Computed values

We ran HSE06 on LiLu2NbO6 in R3 and found that its calculated band gap is 5.8 eV.
We ran HSE06 on Rb3BP2 in C2/c and found that its calculated band gap is 2.2 eV.
We ran HSE06 on trigonal GaAlN2 in #156 and found that its calculated band gap is 4.2 eV.
We ran TASK on Ruddlesden-Popper SrGd2Al2O7 and found that its calculated band gap is 4.8 eV.
We ran HSE06 on Ba2InPaO6 in Fm-3m and found that its calculated band gap is 5.2 eV.
When double perovskite Sr2ScReO6 is calculated with r²SCAN, the calculated band gap is 0.1 eV.
We ran GW (G0W0 from r²SCAN) on LuOCl in R-3m (start: r²SCAN) and found that its calculated band gap is 7.0 eV.
We ran r²SCAN+D4 on triclinic NSF in #1 and found that its calculated band gap is 2.6 eV.
When RbGd2F7 in R-3m is calculated with GGA-PBE, the calculated band gap is 4.3 eV.
When orthorhombic CrTiO4 in #65 is calculated with r²SCAN, the calculated band gap is 0.0 eV.
When K2ZnPH in I4mm is calculated with r²SCAN, the calculated band gap is 0.9 eV.
When monoclinic Rb2Te5 in #12 is calculated with HSE06, the calculated band gap is 0.9 eV.
We ran r²SCANh on tetragonal RbHg2F6 in #83 and found that its calculated band gap is 0.0 eV.
When Ta2S3 in P-31m is calculated with r²SCAN+rVV10, the calculated band gap is 0.0 eV.
We ran r²SCAN on cubic MgPtCd4 in #216 and found that its calculated band gap is 0.0 eV.
When rhombohedral AlHTe in #148 is calculated with HSE06, the calculated band gap is 3.6 eV.
When rhombohedral KPt2S3 in #166 is calculated with DD-r²SCANH with spin-orbit coupling, the calculated band gap is 2.2 eV.
When triclinic Cs7Cu2Cl11 in #2 is calculated with r²SCAN+rVV10, the calculated band gap is 0.8 eV.
We ran r²SCAN+U on monoclinic MgV3O4 in #12 and found that its calculated band gap is 2.3 eV.
When tetragonal MgAlBO4 in #82 is calculated with r²SCAN, the calculated band gap is 5.8 eV.
We ran r²SCAN+rVV10 on Cu2IrO3 in C2/m and found that its calculated band gap is 0.0 eV.
We ran HSE06 on orthorhombic CaY2O4 in #63 and found that its calculated band gap is 4.7 eV.
When monoclinic PbCuO2Br in #11 is calculated with r²SCANh, the calculated band gap is 0.0 eV.
When trigonal ZrSiC2 in #156 is calculated with r²SCAN, the calculated band gap is 0.8 eV.